r²SCAN gives ordered SrAg3In0.5Ga0.5 (#12) a CIELAB lightness L* of 87, a colour parameter a* of -2, a b* of 2 and a C*ab of 3. r²SCAN gives BaNi3Zn2 (P6/mmm) a CIELAB lightness L* of 78, a colour parameter a* of 4, a b* of 6 and a C*ab of 7. r²SCAN predicts that Ag9ZnGa2 (#123) has a CIELAB lightness L* of 95, a colour parameter a* of -2, a b* of 6 and a C*ab of 6. r²SCAN predicts that La2Ir (P42/mnm) has a CIELAB lightness L* of 72, a colour parameter a* of 17, a b* of 9 and a C*ab of 19. r²SCAN predicts that Ag2Al (#11) has a CIELAB lightness L* of 86, a colour parameter a* of 1, a b* of 4 and a C*ab of 4. r²SCAN predicts that TiVCrMn (P4mm) has a CIELAB lightness L* of 74, a colour parameter a* of 1, a b* of -4 and a C*ab of 4. r²SCAN gives LaMg2Zn (#216) a CIELAB lightness L* of 83, a colour parameter a* of -1, a b* of -5 and a C*ab of 5. r²SCAN predicts that Er4YAl15 (#166) has a CIELAB lightness L* of 83, a colour parameter a* of 1, a b* of 0.00 and a C*ab of 1.